{"compound": "BaSrIr4CuSb3", "space_group": "I212121", "method": "PET-OMat-S (machine-learned potential)", "G_Hill [GPa]": 37.53, "modulus of elasticity (Hill average) [GPa]": 100.9, "highest Γ-point phonon frequency of the simulation cell [cm-1]": 202.4, "excess enthalpy over a mechanical mixture of P-4m2 Sr2Ir4CuSb3 and P-4m2 Ba2Ir4CuSb3 [meV per atom]": 2.308, "Poisson's ratio (Hill)": 0.344, "polycrystalline longitudinal elastic wave velocity vl [km s⁻¹]": 3.824}
{"compound": "Hf3CoSi3", "space_group": "C2/m", "method": "PBEsol", "G_Hill [GPa]": 103.1, "modulus of elasticity (Hill average) [GPa]": 258.2, "Poisson's ratio (Hill)": 0.252}